At the BEEF-vdW level, Pb2AlZr5(101) (space group I4/mcm) (thickness t = 12.3 Å) shows an electronic density of states near the Fermi level (within about 0.2 eV) of 1.079 states/eV per atom. At the optB86b-vdW level, a neutral Ag vacancy (5-fold site) in SrAg4 (space group I4/mmm) (25-atom cell, Ag-rich) (remark: doubtful: it includes the strain energy of another functional's geometry) shows a ΔEf of 0.57 eV. At the TASK level, ordered FrBr0.8I0.2(100) (space group Immm) (thickness t = 7.9 Å) shows an ionisation energy of 5.33 eV. According to r2SCAN+rVV10, a Li dopant on a Zn site (Li_Zn) in ZnRh4Ge2 (space group P4/mmm) (substituted fraction x = 1/4) has an electronic density of states near the Fermi level (within about 0.4 eV) of 0.366 states/eV per atom. According to PBEsol+DMFT, CoAl7Pd4 (space group Fd-3m) (far configuration) has a maximum long-time d-shell magnetic moment in the paramagnetic phase of 1.381 μB and a maximum instantaneous local moment of a d shell of 1.783 μB. According to MS-B86bl, PtPd5B4 (space group C2) has an E_form of -0.20 eV per atom. According to r²SCAN, Ga2Pd3Mn(110) (space group P4/mmm) (thickness t = 8.9 Å) has an E_vac − EF of 4.61 eV. According to PBEsol, Sr2Ir3CuGa4 (space group P-4m2) has an electronic density of states near the Fermi level (within about 0.4 eV) of 0.461 states/eV per atom. At the HSE06 level, ZnAgSc2 (space group Pmma) shows an electronic density of states near the Fermi level (within about 0.4 eV) of 0.525 states/eV per atom. According to LDA, a freestanding sheet of ordered In0.875Ga0.125Se (remark: doubtful) has an electron affinity χ of 4.70 eV. At the HSE12s+SOC level, AgIrSc2(110) (space group Fm-3m) (thickness t = 6.9 Å) shows a computed E_gap of 0.00 eV. According to PBEsol, a Zn dopant on an Ag site (Zn_Ag) in AgPdY2 (space group Fm-3m) (substituted fraction x = 1/8) has an electronic density of states near the Fermi level (within about 0.4 eV) of 0.708 states/eV per atom. At the PET-OMat-S (machine-learned potential) level, a neutral vacant As site (Va_As) (next to 6 Cu and 1 Mg) in CuMgAs (space group P3m1) (54-atom supercell, referenced to the pure elements) shows a ΔEf of 1.70 eV. At the r²SCAN level, MnYGe (space group P4/nmm) shows an electronic density of states near the Fermi level (within about 0.2 eV) of 0.425 states/eV per atom, a spin polarization near the Fermi level of -42.07 % and a highest spin magnetic moment among all atomic sites of 4.028 μB. According to r²SCAN, neutral P on the As site (P_As) (site 2 of 3) in Al2Ga5PAs6 (space group I-4m2) (28-atom supercell, referenced to the pure elements) has a ΔEf of -0.09 eV. According to r²SCAN, ordered GaAs0.125P0.375Sb0.5 (space group C2/m) has an average distance from P to its 6 nearest neighbors of 2.556 angstrom and an average distance from As to its 6 nearest neighbors of 2.614 angstrom. At the r2SCAN+D3(BJ) level, Ag2TeI6 (space group R-3) shows a V/N of 35.7 A^3/atom. At the HSE06 level, the (100) surface of CrFeCo2 (space group I-4m2) (3.5 Å film) shows a computed E_gap of 0.00 eV. According to PBEsol, MnNbLaGe2(100) (space group I-4m2) (thickness t = 8.1 Å) has an electronic density of states near the Fermi level (within about 0.2 eV) of 0.784 states/eV per atom, a spin polarization near the Fermi level of 10.17 % and a highest spin magnetic moment among all atomic sites of 3.122 μB. At the HSE06 level, a Sn dopant on an Al site (Sn_Al) (site 4 of 4) in ordered Sc0.375In0.125Al0.5N (space group Cm) (substituted fraction x = 1/8) shows a computed max. energy gap near EF of 2.288 eV and a computed gap between the highest occupied and lowest unoccupied levels of 0.000 eV. According to SevenNet-0 (machine-learned potential), a neutral vacant K site (Va_K) in Zn2SrK2S4 (space group C2/m) (27-atom supercell, referenced to the pure elements) has a ΔEf of 2.38 eV. According to MACE-MPA-0 (machine-learned potential), the (010) surface of In3Al2PSb4 (space group Cm) (8.8 Å film) has a surface energy σ of 0.39 J m-2. According to M05, a Sb dopant on a Nb site (Sb_Nb) in monoclinic aluminum orthoniobate (substituted fraction x = 1/6) has a computed max. energy gap near EF of 6.037 eV and a computed gap between the highest occupied and lowest unoccupied levels of 6.037 eV. At the r²SCAN level, a Ta dopant on a Hf site (Ta_Hf) in HfBa4O6 (space group R-3c) (substituted fraction x = 1/4) shows a lattice parameter a of 10.39 angstrom, a unit-cell parameter c of 12.91 angstrom and a per-atom volume change ΔV/V0 of 0.007 %.